{"compound": "trigonal VMoP2", "space_group": "P-3m1, #164", "method": "HSE", "calculated band gap [eV]": 0.00}
{"compound": "orthorhombic ordered Cs2MgSn0.5Si0.5", "space_group": "Amm2, #38", "method": "r²SCAN", "calculated band gap [eV]": 0.55}
{"compound": "tetragonal Pd3NiAu2", "space_group": "P4/mmm, #123", "method": "r²SCAN", "calculated band gap [eV]": 0.00}
{"compound": "Pt2Al", "space_group": "Pnma", "system": "+1.2% biaxial strain in the (010) plane", "method": "GGA-PBEsol", "calculated band gap [eV]": 0.00}
{"compound": "trigonal Ba2SrFe3O9", "space_group": "P-3m1, #164", "system": "shear strain of +2.25% between the [11-20] and [1-100] directions", "method": "HSE", "calculated band gap [eV]": 0.00}
{"compound": "monoclinic Ti2ZrMoS8", "space_group": "P2/m, #10", "system": "ε = -2.25% along [100], all other strain components zero", "method": "HSE", "calculated band gap [eV]": 0.00}
{"compound": "LiPd2Sb", "space_group": "Fm-3m", "system": "on the lattice of YPd2Sb", "method": "sX-LDA", "calculated band gap [eV]": 0.00}
{"compound": "orthorhombic disilicon dinitride oxide", "space_group": "Cmc2_1, #36", "system": "shear strain of +3.6% between the [100] and [010] directions", "method": "HSE", "calculated band gap [eV]": 6.59}
{"compound": "B2 RhIn", "system": "(001) in-plane biaxial strain of +3%", "method": "SG4", "calculated band gap [eV]": 0.00}
{"compound": "monoclinic C14H24N2NiO15P4", "space_group": "C2/c, #15", "system": "(001) in-plane biaxial strain of -2%", "method": "N12-SX", "calculated band gap [eV]": 4.09}
{"compound": "trigonal Hf2NiCu3AlGa", "space_group": "P3m1, #156", "system": "under an applied pressure of 7.5 GPa", "method": "r²SCAN", "calculated band gap [eV]": 0.00}
{"compound": "monoclinic NiPtBi3", "space_group": "P2_1/m, #11", "system": "ε_[001] = +0.75%, uniaxial", "method": "GGA-PBEsol", "calculated band gap [eV]": 0.00}
{"compound": "monoclinic calcium metavanadate", "space_group": "C2/m, #12", "system": "(001) in-plane biaxial strain of +2.4%", "method": "PBEsol+DMFT", "calculated band gap [eV]": 3.59}
{"compound": "Na3TaF8", "space_group": "C2/c", "system": "at 4 GPa", "method": "GW (G0W0 from PBE)", "calculated band gap [eV]": 9.28}
{"compound": "Mo3S4Se2", "space_group": "Cm", "system": "at 4 GPa", "method": "HSE06+D3", "calculated band gap [eV]": 1.13}
{"compound": "tetragonal ordered Si0.5Ge0.5S2", "space_group": "I-4, #82", "method": "GGA-PBEsol", "calculated band gap [eV]": 2.21}